Calculated properties

According to B2GP-PLYP-D3(BJ)//ωB97X-D3(BJ), the gas-phase ion-pair formation e⁻ + Zn(NHtBu)2 → Zn(NHtBu)⁻ + NHtBu⁺ (rearranged) + e⁻ (remark: not checked against measurements) has a thermochemical threshold energy at 0 K of 7.11 eV. According to CCSD(T)//ωB97X-D3(BJ), the gas-phase dissociative ionization e⁻ + COCl2 → CCl2⁺ + O + 2 e⁻ (remark: not checked against measurements) has a thermochemical threshold energy at 0 K of 16.33 eV. According to B2GP-PLYP-D3(BJ)//ωB97X-D3(BJ), the electron-impact fragmentation of WO<sub>2</sub>I gas into the cation WOI⁺ and the atomic anion O⁻ (remark: not checked against measurements) has a thermochemical threshold energy at 0 K of 13.98 eV. At the CCSD(T)//ωB97X-D3(BJ) level, the gas-phase dissociative electron attachment e⁻ + PH2(OSiMe3) → PH(OSiMe3)⁻ + H (remark: not checked against measurements) shows a thermochemical threshold energy at 0 K of 2.31 eV. According to B2GP-PLYP-D3(BJ)//ωB97X-D3(BJ), the gas-phase dissociative electron attachment e⁻ + MeSO3H → CH3SO2 + OH⁻ (parent molecule: methanesulfonic acid) (remark: not checked against measurements) has a thermochemical threshold energy at 0 K of 1.91 eV. According to r²SCAN-D4//ωB97X-D3(BJ), the gas-phase dissociative electron attachment e⁻ + Ti(OMe) → Ti⁻ + OCH3 (remark: not checked against measurements; a ground state's spin is unsure) has a thermochemical threshold energy at 0 K of 3.70 eV. According to ωB97M-V//ωB97X-D3(BJ), the ionizing electron collision that splits a free FeH molecule to give H + Fe⁺ + 2e (remark: not checked against measurements; unsure, as CCSD(T) disagrees; a ground state's spin is unsure) has a thermochemical threshold energy at 0 K of 10.13 eV. At the B2GP-PLYP-D3(BJ)//ωB97X-D3(BJ) level, the electron-impact fragmentation of ZrF<sub>2</sub>(OH)<sub>2</sub> gas into the cation ZrF(OH)<sub>2</sub>⁺ and the atomic anion F⁻ (remark: not checked against measurements) shows a thermochemical threshold energy at 0 K of 10.17 eV.